Computed values

Calculations on tetragonal Sr2Cu3GaSn4 (P-4m2) with r²SCAN-L yield a calculated energy band gap of 0.00 eV.
Calculations on murdochite-type Cu6PbO8 (at 6 GPa) with optB88-vdW yield a calculated energy band gap of 0.00 eV.
With B3LYP, we obtain for tetragonal K2ZnGeSe4 (P4/nbm) a calculated energy band gap of 2.67 eV.
Calculations on rhombohedral Sb2Se2Te (R-3m) with B3LYP+SOC yield a calculated energy band gap of 0.98 eV.